- hexagonal NaBrCl$_{2}$ in P6$_{3}$/mmc, #194: DFT (r2SCAN) hole eff. mass (directional harmonic avg.) 2.099 m0
- orthorhombic CoB in Pnma, #62, (001) biaxial strain, ε$_{∥}$ = +1.6%, ε$_{⊥}$ = 0: DFT (PBEsol) frequency of the lowest Γ-point optical mode (negative values denote imaginary frequencies) 187.7 cm^-1
- TiTaIn2 in P4/mmm: DFT (PBEsol) bulk modulus K 129 GPa
- orthorhombic ZnCd$_{2}$MgSe$_{4}$ in Pmm2, #25: DFT (PBEsol) mean atomic volume 26 Å3/atom
- tetragonal Al$_{2}$AgTi in P4mm, #99: AM05 ΔE$_{f}$ -0.1 eV/atom
- LaCo2NiCu2 in Cccm: DFT (r2SCAN) spin polarization near E$_{F}$ -41.94 %, highest spin moment of any atom 1.667 μ_B, ΔH$_{mix}$ relative to LaNi$_{3}$Cu$_{2}$ (P6/mmm) and LaCo$_{3}$Cu$_{2}$ (P6/mmm) 25.37 meV/atom
- hexagonal IrZrGe in P$\bar{6}$2m, #189: DFT (PBEsol) ΔE$_{f}$ -0.9 eV/atom
- orthorhombic Pb$_{3}$MgS$_{2}$Se$_{2}$ in Pmm2, #25: vdW-DF2 (remark: doubtful) hole eff. mass (directional harmonic avg.) 0.252 m0
- cubic Nb$_{3}$ZrC$_{4}$ in Pm$\bar{3}$m, #221: DFT (r2SCAN) density 7.449 g/cc, average distance from each atom to its closest neighbor 2.267 angstrom, lattice parameter a 4.534 angstrom, avg. NN distance at the Zr site (6 neighbors) 2.267 angstrom
- tetragonal CuPtHfSi$_{2}$ in I$\bar{4}$m2, #119: DFT (PBEsol) bulk modulus K 185 GPa
- tetragonal CuMn in P4/mmm, #123, at the lattice parameters of MnPd: DFT-LDA electronic DOS in a window of about ±0.4 eV centered on the Fermi energy 0.772 states/eV per atom, highest spin moment of any atom 3.532 μ_B
- rhombohedral Ni$_{2}$PdCo in R3m, #160: hybrid DFT (HSE06) ΔE$_{f}$ 0.0 eV/atom